Computed values

According to HSE, LN-type SnZnO3 has an electron effective mass of 0.23 m_0. According to HSE, HgCsN3O6 (R3) (-4.5% biaxial strain in the (0001) plane, other dimensions held) (remark: doubtful: two programs disagree under PBEsol) has an electron effective mass of 0.53 m_0. According to SOGGA11, SrGeN2O8 (C2/m) has an electron effective mass of 0.57 m_0. According to PBEsol+U+D3, BiCuO2 (P2_1/m) has an electron effective mass of 0.42 m_0.